First-principles data

RPBE//rev-vdW-DF2 predicts that Al(N(CH3)2)3I adsorbed on the Al-terminated γ-TiAl(110) surface (remark: the same calculation in rev-vdW-DF2 missed its lab check) has an energy of formation from Al(s), CH4(g), NH3(g), HI(g) and H2(g) of 4.60 eV. optB88-vdW//rev-vdW-DF2 predicts that B adatom on Rh(111) precovered with 13.9 F atoms per nm² (periodic surface cell of 1.01 square nanometres) (remark: the same calculation in rev-vdW-DF2 missed its lab check on clean surfaces) has a formation energy (reference species: BH3(g), H2(g)) of 0.50 eV and an adsorption energy relative to that on the clean surface (positive = destabilized) of 1.64 eV.